Crystal & Case & Theory & Remark & Result \\
\hline
amorphous form of In₂O₃ & In atom (bonded to 5 O at 2.04 to 2.22 Å), defect-free, melt-quenched sample 7 & r2SCAN with semicore states & such values missed their lab check, which had only other elements; a learned potential made the glass & ¹¹⁵In quadrupolar coupling constant C_Q -181 MHz \\
amorphous In-Ga oxide (In:Ga = 2:1) & In atom (bonded to 6 O at 2.12 to 2.36 Å) (the higher in coupling of 2 such), defect-free, quenched sample 3 & r2SCAN with semicore states & such values missed their lab check, which had only other elements; a learned potential made the glass & ¹¹⁵In quadrupolar coupling constant C_Q 206 MHz \\
non-crystalline In-Ga oxide of metal composition In:Ga = 1:2 & In atom (bonded to 6 O; to 5 O without the defect; 3.27 Å from the defect) at an O vacancy holding one H (charge -1; as H on metal; the missing O was bonded to 1 In and 2 Ga; nearest metals Ga at 1.5 Å, In at 1.6 Å, Ga at 2.3 Å, Ga at 3.3 Å and In at 3.4 Å) & HSE06 on r2SCAN geometries & such values missed their lab check, which had only other elements; a learned potential made the glass; metals trap two of the electrons, and in HSE06 such forms are almost never as stable as charge +1 & ¹¹⁵In quadrupolar coupling constant C_Q -407 MHz \\
a-InGaZnO (In:Ga:Zn = 1:4:1) & In atom (bonded to 6 O at 2.06 to 2.52 Å), defect-free, melt-quenched sample 4 & r2SCAN with semicore states & such values missed their lab check, which had only other elements; a learned potential made the glass & ¹¹⁵In quadrupolar coupling constant C_Q -184 MHz \\
non-crystalline In-Zn oxide of metal composition In:Zn = 5:1 & In atom (bonded to 5 O; 3.97 Å from the defect) (the higher in coupling of 2 such) at an O vacancy holding one H (charge +1; as H on metal; the missing O was bonded to 3 In and 1 Zn; nearest metals In at 1.8 Å, In at 2.0 Å, Zn at 2.2 Å, In at 2.4 Å and In at 3.4 Å) & LAK on r2SCAN geometries & such values missed their lab check, which had only other elements; a learned potential made the glass; includes a lasting rearrangement of the glass & ¹¹⁵In quadrupolar coupling constant C_Q 212 MHz \\
a-InGaZnO (In:Ga:Zn = 3:1:1) & In atom (bonded to 5 O; 3.97 Å from the defect) at an O vacancy with one H 2.8 Å away (charge -1; as H on metal; the missing O was bonded to 3 In and 1 Ga; the metals nearest to the vacant site are Ga at 1.4 Å, In at 2.0 Å, In at 2.5 Å, In at 3.6 Å and Ga at 3.9 Å) & DFT-r2SCAN & such values missed their lab check, which had only other elements; a learned potential made the glass; metals trap two of the electrons, and in HSE06 such forms are almost never as stable as charge +1 & ¹¹⁵In quadrupolar coupling constant C_Q 153 MHz; electric-field-gradient (EFG) asymmetry η 0.08 \\
a-InGaZnO (In:Ga:Zn = 1:2:1) & In atom (bonded to 6 O; 3.61 Å from the defect) at interstitial H (charge -1; as a hydroxyl; nearest metals Ga at 2.2 Å, Zn at 2.4 Å, Zn at 2.5 Å, Ga at 2.5 Å and Zn at 2.6 Å) & LAK on r2SCAN geometries & such values missed their lab check, which had only other elements; a learned potential made the glass; metals trap two of the electrons, and in HSE06 such forms are almost never as stable as charge +1; includes a lasting rearrangement of the glass & ¹¹⁵In quadrupolar coupling constant C_Q 87 MHz \\
a-InGaZnO (In:Ga:Zn = 10:1:1) & In atom (bonded to 6 O at 2.06 to 2.51 Å), defect-free, melt-quenched sample 6 & LAK on r2SCAN geometries & such values missed their lab check, which had only other elements; a learned potential made the glass & ¹¹⁵In quadrupolar coupling constant C_Q -340 MHz \\
non-crystalline In-Zn oxide of metal composition In:Zn = 1:2 & In atom (bonded to 5 O; to 6 O without the defect; 2.57 Å from the defect) at an O vacancy (charge +2; the missing O was bonded to 1 In and 3 Zn; nearest metals Zn at 2.1 Å, Zn at 2.3 Å, In at 2.6 Å, Zn at 2.9 Å and Zn at 2.9 Å) & HSE06 on r2SCAN geometries & such values missed their lab check, which had only other elements; a learned potential made the glass & ¹¹⁵In quadrupolar coupling constant C_Q -179 MHz \\
non-crystalline In-Ga oxide of metal composition In:Ga = 1:5 & In atom (bonded to 6 O; 3.98 Å from the defect) at an O vacancy holding two H (charge +2; as one H on metal and a hydroxyl; the missing O was bonded to 1 In and 2 Ga; nearest metals Ga at 1.8 Å, Ga at 1.9 Å, In at 2.5 Å, Ga at 3.2 Å and Ga at 3.6 Å) & HSE06 on r2SCAN geometries & such values missed their lab check, which had only other elements; a learned potential made the glass & ¹¹⁵In quadrupolar coupling constant C_Q 204 MHz \\
amorphous In-Zn oxide (In:Zn = 1:1) & In atom (with a share of the trapped electrons; neighbours O at 2.07, 2.10 and 2.19 Å; nearest metal In at 2.92 Å; 1.41 Å from the defect) at an O vacancy (charge 0; the missing O was bonded to 4 In; nearest metals In at 1.4 Å, In at 2.0 Å, In at 2.4 Å, In at 2.5 Å and Zn at 3.3 Å) & DFT-r2SCAN & such values missed their lab check, which had only other elements; a learned potential made the glass & ¹¹⁵In quadrupolar coupling constant C_Q -209 MHz; electric-field-gradient (EFG) asymmetry η 0.78 \\
amorphous In-Ga-Zn oxide (In:Ga:Zn = 2:1:1) & In atom (bonded to 5 O at 2.07 to 2.22 Å), defect-free, quenched sample 8 & r2SCAN with semicore states & such values missed their lab check, which had only other elements; a learned potential made the glass & ¹¹⁵In quadrupolar coupling constant C_Q 183 MHz \\